First-principles data

- Ir2Ni (P-3m1), uniaxial strain ε = +2% along [11-20]: r2SCAN strain averaged over the two transverse directions -0.522 %
- GaAl2As3 (I-4m2), -1% uniaxial strain along [001]: r2SCAN strain averaged over the two transverse directions 0.319 %
- Ag2CdTe4V (I-42m), uniaxial strain ε = -1% along [001]: r2SCAN strain averaged over the two transverse directions 0.416 %
- 8H-SiC (P63mc), +1.5% uniaxial strain along [1-100]: r2SCAN strain averaged over the two transverse directions -0.199 %
- AuH2Li (R-3m), uniaxial strain ε = -3% along [0001]: r2SCAN strain averaged over the two transverse directions 0.818 %
- Na4P2Ra (R-3m), uniaxial strain ε = -1% along [1-100]: HSE06 strain averaged over the two transverse directions 0.247 %
- Ga2AlNP2 (I-4m2), -1.5% uniaxial strain along [001]: r2SCAN strain averaged over the two transverse directions 0.494 %
- AsNi5Si (P4/mmm), uniaxial strain ε = -1% along [001]: r2SCAN strain averaged over the two transverse directions 0.440 %